{"formula": "aqueous Si–N bond cleavage by H3PO4 at a SiH-NH corner site of the Si4(NH)6 cage model of silicon nitride (other corners H-terminated)", "case": "explicit solvation by 3 extra waters, 1 molar etchant, direct channel, not via an adduct", "xc": "ωB97M-V/SMD//B3LYP-D4", "remark": "this method missed its lab check; ωB97M-V's Si-N barriers are far below those from measured etch rates", "largest free energy barrier at 25 °C measured from the reactants or any preceding minimum [kJ/mol]": 15.6, "log10 k (Eyring, per bond, k in s⁻¹, 25 °C, 1 M etchant)": 10.1}
{"formula": "the aqueous oxidation of the Ge-Si bond of Ge(SiH3)(OH)2-SiH3 (a cluster model of SiGe) by ClO⁻", "case": "3 further explicit waters, etchant at 1 mol/L, an alternative to the lowest path found, one-step oxidation", "xc": "ωB97M-V/SMD//B3LYP-D4", "remark": "this method missed its lab check; ωB97M-V's barriers for Ge and SiGe are far above those from measured etch rates", "largest free energy barrier at 25 °C measured from the reactants or any preceding minimum [kJ/mol]": 47.4}
{"formula": "silicon–bromine bond cleavage by HF in aqueous media on a halogen-etched silicon surface modeled as a Si(SiH3)3–Br cluster", "case": "associative pathway, 2 additional explicit waters, etchant concentration 1 mol/L", "xc": "ωB97M-V/SMD//B3LYP-D4", "remark": "this method missed its lab check", "largest free energy barrier at 25 °C measured from the reactants or any preceding minimum [kJ/mol]": 43.7, "log10 k (Eyring, per bond, k in s⁻¹, 25 °C, 1 M etchant)": 5.1, "log10 of the dilute-limit bimolecular TST rate constant per bond in M⁻¹ s⁻¹ at 25 °C": 5.1}
{"formula": "aqueous oxidation of the Ge-Si bond of GeH2-Si on an edge of a ten-atom cage cut from silicon and capped with H, as on a (100) face, with Si elsewhere (a cluster model of SiGe) by HO2⁻", "case": "3 additional explicit water molecules, 1 M etchant, stepwise oxidation", "xc": "LC-ωPBE-D3(BJ)/SMD//B3LYP-D4", "remark": "this method missed its lab check; ωB97M-V's barriers for Ge and SiGe are far above those from measured etch rates", "largest free energy barrier at 25 °C measured from the reactants or any preceding minimum [kJ/mol]": 93.1, "log10 k (Eyring, per bond, k in s⁻¹, 25 °C, 1 M etchant)": -3.5}
{"formula": "Si-H bond cleavage in Si(GeH3)2(SiH3)-H (SiGe cluster model) by aqueous OH⁻", "case": "associative pathway, 3 additional explicit waters, etchant concentration 1 mol/L", "xc": "LC-ωPBE-D3(BJ)/SMD//B3LYP-D4", "remark": "this method missed its lab check", "largest free energy barrier at 25 °C measured from the reactants or any preceding minimum [kJ/mol]": 88.4, "log10 k (Eyring, per bond, k in s⁻¹, 25 °C, 1 M etchant)": -2.7}
{"formula": "the aqueous cleavage of the Si-N bond of Si(OH)3-N(CH3)2 (a cluster model of SiCN) by water", "case": "3 further explicit waters, in pure water, associative path", "xc": "PBE0-D3(BJ)/SMD//B3LYP-D4", "remark": "this method missed its lab check; ωB97M-V's Si-N barriers are far below those from measured etch rates", "largest free energy barrier at 25 °C measured from the reactants or any preceding minimum [kJ/mol]": 51.9, "log10 k (Eyring, per bond, k in s⁻¹, 25 °C, pure water)": 3.7}
{"formula": "the aqueous cleavage of the Si-O bond of Si(OH)2F-OSiH3 (a cluster model of SiO2) by acid hydrolysis with H3O⁺", "case": "4 further explicit waters, etchant at 1 mol/L, associative path", "xc": "ωB97M-V/SMD//B3LYP-D4", "remark": "this method missed its lab check; probably too high, as the hydronium must stay beside the bond", "largest free energy barrier at 25 °C measured from the reactants or any preceding minimum [kJ/mol]": 71.2, "log10 k (Eyring, per bond, k in s⁻¹, 25 °C, 1 M etchant)": 0.3, "log10 of the dilute-limit bimolecular TST rate constant per bond in M⁻¹ s⁻¹ at 25 °C": 0.3}
{"formula": "aqueous cleavage of the Si-O bond of Si(OH)-O at a bridgehead of the cage Si(OSiH2O)3SiH (a cluster model of SiO2) by HF2⁻", "case": "associative pathway, 3 additional explicit waters, etchant concentration 1 mol/L", "xc": "LC-ωPBE-D3(BJ)/SMD//B3LYP-D4", "remark": "this method missed its lab check", "largest free energy barrier at 25 °C measured from the reactants or any preceding minimum [kJ/mol]": 52.4, "log10 k (Eyring, per bond, k in s⁻¹, 25 °C, 1 M etchant)": 3.6}
{"formula": "splitting of Si(OH)F2-OSi(OH)3 (model cluster for SiO2) at its Si–O bond by the HF2⁻ anion together with the NH4⁺ cation in aqueous medium", "case": "3 additional explicit water molecules, 1 M preassociated etchant, associative pathway", "xc": "ωB97M-V/SMD//B3LYP-D4", "remark": "this method missed its lab check", "largest free energy barrier at 25 °C measured from the reactants or any preceding minimum [kJ/mol]": 36.1, "log10 of the Eyring rate constant per bond (s⁻¹) at 25 °C and 1 M preassociated etchant": 6.5}
{"formula": "aqueous oxidation of the Si-Si bond of SiH2-SiH2 in the ring SiH2(SiH2)3 (a cluster model of amorphous silicon) by HO2⁻", "case": "3 further explicit waters, etchant at 1 mol/L, a second alternative to the lowest path found, multistep oxidation", "xc": "LC-ωPBE-D3(BJ)/SMD//B3LYP-D4", "remark": "this method missed its lab check", "largest free energy barrier at 25 °C measured from the reactants or any preceding minimum [kJ/mol]": 63.6}
{"formula": "HF-induced Si–H bond rupture in Si(OH)3-H in aqueous media", "case": "microsolvated by 3 extra waters, 1 mol/L etchant, associative route, not the most favorable path found", "xc": "PBE0-D3(BJ)/SMD//B3LYP-D4", "remark": "this method missed its lab check", "largest free energy barrier at 25 °C measured from the reactants or any preceding minimum [kJ/mol]": 71.3}
{"formula": "SiGe cluster model GeH2(SiH3)-H undergoing Ge-H oxidation by H2O2 in water", "case": "one-step oxidation pathway at c_etchant = 1 M, model with 3 additional explicit H₂O", "xc": "DLPNO-CCSD(T)/CBS//B3LYP-D4 plus ωB97M-V/SMD solvation", "remark": "this method missed its lab check; B3LYP-D4 and ωB97M-V disagree, so the saddle may be misplaced; ωB97M-V's barriers for Ge and SiGe are far above those from measured etch rates", "largest free energy barrier at 25 °C measured from the reactants or any preceding minimum [kJ/mol]": 139.7, "log10 k (Eyring, per bond, k in s⁻¹, 25 °C, 1 M etchant)": -11.7}